Computed values

CdFeMg<sub>2</sub>O<sub>4</sub> (P4/mmm), at 10 GPa / PBEsol / change in volume: -7.451 %
Ge<sub>5</sub>Si<sub>2</sub>Sn (R3m), at 4.5 GPa / PBE / change in volume: -6.236 %
AlGaP<sub>2</sub> (R3m), at 1.5 GPa / PBEsol / change in volume: -1.671 %
Bi<sub>2</sub>OSi<sub>2</sub> (I4/mmm), at 2 GPa / PBE / change in volume: -4.806 %
L10 iron palladium, at 10 GPa / PBEsol / change in volume: -4.412 %
AgO<sub>4</sub>Y<sub>2</sub> (I4/mmm), at 4 GPa / PBEsol / change in volume: -2.664 %
Hg2SeTe (R3m), at 1.5 GPa / PBEsol / change in volume: -2.991 %
MoReS4 (P-3m1), at 1 GPa / PBE+D3(BJ) / change in volume: -1.751 %
HfMoN2 (P-6m2), at 3 GPa / PBEsol / change in volume: -0.936 %
O<sub>6</sub>RuSnSr<sub>2</sub> (I4/m), at 2.5 GPa / PBEsol / change in volume: -1.476 %
Al<sub>3</sub>C<sub>4</sub>Ta<sub>2</sub> (P6<sub>3</sub>/mmc), at 7.5 GPa / r2SCAN / change in volume: -3.060 %
GeSi2N4 (R3m), at 10 GPa / LDA / change in volume: -3.132 %
AgNiAsBr (R3m), at 6 GPa / PBE / change in volume: -8.419 %
RuPt (P-6m2), at 8 GPa / r2SCAN / change in volume: -2.454 %
AuBiO<sub>6</sub>Zr<sub>2</sub> (P4/mmm), at 3 GPa / PBEsol / change in volume: -1.722 %
MnTe (P63/mmc), at 3 GPa / PBEsol / change in volume: -7.131 %